{"formula": "diffusion of Ga along the fcc Al Σ5 (210)[001] symmetric tilt GB", "xc": "PBEsol", "remark": "the same calculation in r2SCAN missed its lab check", "activation energy for diffusion along [001] (including any defect formation energy) [eV]": 0.54, "activation energy for diffusion along [1-20] (including any defect formation energy) [eV]": 0.80}
{"formula": "α-cristobalite SiO2(101) with 4.9 single silanols per nm²", "case": "O atom (in Cl3H2HfO3Si; bonded to Si and Hf) of the adsorbed product of the step Hf-O-H* + SiCl4 → Hf-O-SiCl3* + HCl (earlier: HfCl4 binds at O-H and loses Cl as HCl, then H2O replaces the grafted group's Cl with OH, releasing HCl (three times)), coverage 0.61 per nm²", "xc": "HSE06 ΔSCF on r²SCAN+rVV10 geometries", "remark": "not checked against measurements; the product may have lower forms", "O 1s binding energy shift relative to O bonded to 2 H in gas-phase H2O [eV]": -2.58}
{"formula": "CH2NC(CH3)NC + O → CHNC(CH3)NC + OH reaction with all species adsorbed on Rh(111)", "xc": "RPBE//rev-vdW-DF2", "energy barrier measured from the isolated adsorbed reactants [eV]": 1.10}
{"formula": "Zn in place of one Si atom 4.1 Å below the Si-terminated NbSi2(10-12) surface", "xc": "rev-vdW-DF2", "remark": "this method missed its lab check on pure metals", "E_sub (Zn replacing Si, solid Zn and Si as references) [eV]": 1.13}
{"formula": "O⁺ fragment ion production via e⁻ + SiOF2 → SiF2 + O⁺ + 2e⁻ in the gas phase", "xc": "PBE0-D3(BJ)//ωB97X-D3(BJ)", "remark": "not checked against measurements", "reaction threshold energy from thermochemistry at 0 K [eV]": 18.94}
{"formula": "gaseous SnF4(thf)", "case": "thf: tetrahydrofuran", "xc": "PBE0-D3(BJ)", "Sn-L bond length (L bound through F) [angstrom]": 1.906, "Sn-L bond length (L bound through O) [angstrom]": 2.203, "intrinsic atomic orbital partial charge on the central tin [e]": 2.16, "central-atom Sn charge from Bader charge analysis [e]": 2.75}
{"formula": "initially bare bixbyite In2O3(111) surface after replacement of 0.6 O/nm² with Cl (2 Cl per O replaced)", "case": "1.78 nm² slab cell", "xc": "r²SCAN+rVV10", "initial-state mean Bader charge of the surface indium atoms that go on to bond 1 added Cl [e]": 1.93, "avg. Bader partial charge, surface In carrying 1 added Cl, after modification [e]": 1.92, "avg. In-O back bond length, surface before modification, intact bonds, surface In with 1 added Cl [angstrom]": 2.204, "average backbond length to O after the modification for surface In bound to 1 of the added Cl (intact backbonds only) [angstrom]": 2.180}
{"formula": "non-crystalline Al2O3 with 7.2 surface OH groups per square nanometer", "case": "reaction O-[C3H9Si]* + Mo(NMe2)4 → O-Mo(NMe2)3* + [C3H9Si]NMe2 (Mo(NMe2)4 = tetrakis(dimethylamido)molybdenum) at a full inhibitor layer of (dimethylamino)trimethylsilane (bound by SiMe3(NMe2) + H* → SiC3H9* + C2H7N; 2.7 per nm²), 1.11 nm² supercell, gas pressure 10 Pa", "xc": "transition-state theory on r²SCAN+rVV10", "remark": "not checked against measurements; one patch of a glass that a learned potential made; the slab has a lower form; with estimated vibrations", "log10 of the site-normalized net reaction rate in s⁻¹ at 150 °C, with competing channels neglected": -24.5, "log10 of the site-normalized net reaction rate in s⁻¹ at 250 °C, with competing channels neglected": -20.8, "log10 of the site-normalized net reaction rate in s⁻¹ at 350 °C, with competing channels neglected": -18.3}
{"formula": "gas-phase insertion reaction of SiF2 with SnCl4 giving Sn(SiClF2)Cl3", "xc": "CCSD(T)//ωB97X-D3(BJ)", "enthalpy of reaction at 298 K [kJ mol⁻¹]": -169.0}
{"formula": "isolated neutral Na–P atom pair", "case": "state: lowest found, energy reference: free atoms", "xc": "scalar-relativistic r²SCAN", "remark": "not checked against measurements", "interaction energy ΔE_int at 0.35 Å [eV]": 1090.0, "interaction energy ΔE_int at 0.4 Å [eV]": 794.9, "interaction energy ΔE_int at 0.45 Å [eV]": 605.0, "interaction energy ΔE_int at 0.5 Å [eV]": 476.0, "interaction energy ΔE_int at 0.6 Å [eV]": 278.8, "interaction energy ΔE_int at 0.7 Å [eV]": 161.2}
{"formula": "adsorbate-free Si0.5Ge0.5(001)-(2×1)", "case": "reaction Si2H6(g) → Si2H5* + H* (dissociative adsorption) at the two atoms of one dimer (bare Si and bare Si), in-plane supercell area 2.46 nm²", "xc": "r²SCAN+rVV10", "remark": "one random arrangement of the alloy", "d(Si-Si) of the new bond, product [angstrom]": 2.34, "H-Si bond length of the newly formed bond in the product [angstrom]": 1.49}
{"formula": "Zn in the Mo Σ17 (530)[001] symmetric tilt GB (bcc)", "case": "on a Mo site at a distance of 1.9 Å from the grain boundary plane, 1 solute atom per 0.87 nm² of boundary", "xc": "r2SCAN", "remark": "this method missed its lab check", "segregation energy ΔE_seg from a bulk Mo substitutional site (negative if bound) [eV]": -0.31}
{"formula": "low-density a-InGaZnO4 (ρ = 4.75 g/cm³)", "case": "O atom (bonded to 2 In, 1 Ga and 1 Zn; to 1 In, 1 Ga and 2 Zn without the defect; 1.80 Å from the defect) at an O vacancy (charge 0; the missing O was bonded to 3 In and 1 Ga; nearest metals In at 2.0 Å, Ga at 2.0 Å, In at 2.2 Å, In at 2.5 Å and Zn at 3.5 Å)", "xc": "r2SCAN", "remark": "such values missed their lab check; a learned potential made the glass", "nuclear quadrupole coupling constant C_Q of ¹⁷O [MHz]": -1.91, "asymmetry parameter η of the electric field gradient tensor": 0.88}
{"formula": "diamond cubic silicon", "sg": "Fd-3m, cubic", "case": "Pt_Si–Ga_Si pair, total magnetic moment 1 μB for q = 0 and 0 μB for q = -1", "xc": "r2SCAN", "remark": "the spin is unsure; from an extrapolated curve; such barriers missed their lab check, and real ones can be far lower", "classical activation energy for hole capture at charge -1, from the CC diagram [eV]": 0.46}
{"formula": "hydroxylated monoclinic ZrO2(001), with 7.5 bridging OH per nm²", "case": "reaction O-H* + HfCl4 → O-HfCl3* + HCl (first ligand exchange), 1.07 nm² cell", "xc": "HSE06-D3(BJ)//r²SCAN+rVV10", "remark": "not checked against measurements", "reactant adsorption energy (negative if bound) [eV]": -2.99, "reaction energy with both reactants and products at infinite separation [eV]": -1.81, "energy change from the separated reactants to the separated products, at the energetically preferred site found [eV]": -2.29, "energy change from separated reactants to products still adsorbed on the surface [eV]": -2.34, "E_des of the gaseous product [eV]": 0.52}
{"formula": "clean (0001) facet of Ru", "case": "reaction Hf(NMe2)4 → Hf(NMe2)3* + NMe2* (Hf(NMe2)4 = tetrakis(dimethylamido)hafnium) at a full inhibitor layer of butanal (bound by butanal → C4H7O* + ½ H2; 3.8 per nm²), 1.57 nm² supercell, gas pressure 10 Pa", "xc": "transition-state theory on r²SCAN+rVV10", "remark": "not checked against measurements; the inhibitors move aside, over an unknown barrier; the product can fall back, so it assumes a further step that takes 1 s; with estimated vibrations", "log10 of the site-normalized net reaction rate in s⁻¹ at 150 °C, with competing channels neglected": -30.6, "log10 of the site-normalized net reaction rate in s⁻¹ at 250 °C, with competing channels neglected": -28.6, "log10 of the site-normalized net reaction rate in s⁻¹ at 350 °C, with competing channels neglected": -27.2}
{"formula": "alpha-gallium oxide", "case": "N_i center", "xc": "r²SCAN with HSE06 band edges", "remark": "a lower state may be missing; an unsure finite-size correction; the host's gap may be too narrow", "E(+5/+3) - E_VBM [eV]": 1.27, "E_CBM - E(+5/+3) [eV]": 3.37, "E(+3/+1) - E_VBM [eV]": 2.21, "E_CBM - E(+3/+1) [eV]": 2.43}
{"formula": "gas-phase reaction GaH2(nPr) → GaH + C3H8", "xc": "transition-state theory on ωB97M(2)//PBE0-D3(BJ)", "remark": "not checked against measurements", "log10 of the high-pressure-limit unimolecular rate constant k∞ in s⁻¹ at 200 °C": -13.5, "log10 of the high-pressure-limit unimolecular rate constant k∞ in s⁻¹ at 300 °C": -8.8, "log10 of the high-pressure-limit unimolecular rate constant k∞ in s⁻¹ at 400 °C": -5.6}
{"formula": "gaseous GaH3(NHMe2)", "case": "name: (dimethylamine)trihydridogallium", "xc": "binary-encounter-Bethe (BEB) theory on Hartree-Fock orbitals with an ωB97M-V threshold", "remark": "not checked against measurements", "total ionization cross section at an incident electron energy of 10 eV [Å²]": 0.0495, "total ionization cross section at an incident electron energy of 12 eV [Å²]": 0.760, "total ionization cross section at an incident electron energy of 15 eV [Å²]": 1.95, "total ionization cross section at an incident electron energy of 20 eV [Å²]": 4.49, "total ionization cross section at an incident electron energy of 30 eV [Å²]": 8.28, "total ionization cross section at an incident electron energy of 50 eV [Å²]": 11.4}
{"formula": "the gas-phase dissociation nPrCHO⁺ → CH3CH2CHCHO + H⁺", "case": "parent molecule: butanal", "xc": "ωB97M-V//ωB97X-D3(BJ)", "remark": "not checked against measurements", "dissociation energy D_0 [eV]": 7.53}
{"formula": "HfO2 in the orthorhombic Pbcn structure with 3.12% Lu and 3.12% Ta substitution on the cation sublattice", "case": "relaxed lattice parameters and positions (zero stress), one Hf30LuTaO64 SQS, no configurational averaging", "xc": "HSE06 on r²SCAN+rVV10 geometries", "remark": "not checked against measurements", "calculated energy gap (counting any defect levels) [eV]": 6.0}
{"formula": "unsupported (-111) nanosheet comprising 2 cationic layers of m-HfO2 (P21/c)", "case": "each face losing 4 O per 44 Å² and gaining 2 F for every O lost", "xc": "r²SCAN+rVV10", "remark": "the same calculation in HSE06 missed its lab check; it may have no barrier to the lower form; only metastable; the k-mesh can miss a band edge", "ionisation energy from the bulk band edge (mean of both faces) [eV]": 10.09}
{"formula": "one Ag atom on defect-free freestanding single-layer InSe", "case": "at its adsorption site", "xc": "r²SCAN+rVV10", "remark": "the spin state depends on the k-mesh", "atomic moment of silver by Hirshfeld analysis [Bohr magnetons]": 0.25, "net spin magnetization [Bohr magnetons]": 1}
{"formula": "HfO2, antipolar o-phase (Pbca), Si on 6.25% of cation sites, 1.56% of O sites vacant and uncompensated", "case": "relaxed lattice parameters and positions (zero stress), one Hf30Si2O63 SQS, no configurational averaging", "xc": "PBEsol", "remark": "not checked against measurements", "shortest lattice parameter of the pseudocubic cell [angstrom]": 4.981, "intermediate pseudocubic lattice constant [angstrom]": 5.050, "pseudocubic long-axis length [angstrom]": 5.197}
{"formula": "O2/β-Mo2N(001) (clean surface)", "case": "adsorbed without dissociation, 0.69/nm²", "xc": "r²SCAN+rVV10", "remark": "this method missed its lab check; the surface is metastable, as it has a lower form; at best metastable, as a reacted form is lower in r2SCAN+rVV10", "energy of adsorption, negative when adsorption is favorable [eV]": -2.95}
{"formula": "tungsten segregated at the Mo(110)∥Si-terminated 3C-SiC(111) coincidence interface", "case": "A = 0.84 nm² per solute, coincidence lattice of 6:5 surface meshes, azimuthal rotation 19.5°, SiC strained by 2.3% and 0.2%", "xc": "RPBE", "remark": "not checked against measurements; an idealized interface, with no sites tried inside the SiC", "E_seg at the most favorable segregation site, relative to a substitutional site in bulk Mo (negative if bound) [eV]": 0.00}
{"formula": "gaseous SiOI", "case": "name: iodooxosilicon", "xc": "CCSD(T)//ωB97X-D3(BJ)", "remark": "not checked against measurements", "vertical IE [eV]": 9.28, "vertical first electron affinity [eV]": 2.72, "adiabatic electron affinity [eV]": 3.36, "anion VDE [eV]": 3.59}
{"formula": "(101) symmetric tilt grain boundary about the [010] axis in θ-CuAl2, with Zn replacing Cu", "case": "solute coverage of 1.08 nm⁻²", "xc": "PBEsol + Landauer transport", "remark": "the same calculation in r2SCAN missed its lab check on pure metals' clean boundaries; a lower structure of the clean boundary exists; the solute hardly binds there; the solute's site lies off the boundary plane; may not be converged", "increase in resistance-area product over the clean boundary [fΩ m²]": 0.016, "AR [fΩ m²]": 0.653, "average reflection probability R [%]": 39.8, "Landauer conductance per unit cross-sectional area [×10¹⁵ S/m²]": 0.6088}
{"formula": "gaseous ZrF3Cl", "case": "name: chlorotrifluorozirconium", "xc": "CCSD(T)//ωB97X-D3(BJ)", "remark": "not checked against measurements", "adiabatic ionization energy [eV]": 11.89, "adiabatic electron affinity [eV]": 0.85, "anion VDE [eV]": 2.03}
{"formula": "gas-phase dissociative electron attachment e⁻ + SiEt(NMe2)2 → SiEt(NMe2)⁻ + NMe2", "xc": "B2GP-PLYP-D3(BJ)//ωB97X-D3(BJ)", "remark": "not checked against measurements", "reaction threshold energy from thermochemistry at 0 K [eV]": 2.41}
{"formula": "Si(110)/SiO2/HfO2 system", "case": "Si dangling bond (backed by three Si, a centre of the Pb family) near the interface, 0.7 Å into the Si from interface 1, the upper (110) face of Si against SiO2, total charge 0, reaction: Si• + H2 → Si-H + H", "xc": "r²SCAN+rVV10", "remark": "one path at one site in one model; the end was held apart, and is no minimum; the same calculation in HSE06 missed its lab check", "ΔE_rxn [eV]": 1.03}
{"formula": "extra Pd atom adsorbed on the terminating Pd layer of Fe2P-type Pd2Si(11-20)", "case": "ideal surface with the energetically preferred termination", "xc": "RPBE", "remark": "the same calculation in r2SCAN missed its lab check on pure metals' adatoms; this ideal face wouldn't be stable in equilibrium; the crystal distorts easily, so it may depend on the cell", "energy barrier to migration parallel to [001] [eV]": 0.72, "migration energy barrier E_m along [001] with respect to the path's lowest metastable configuration [eV]": 0.29}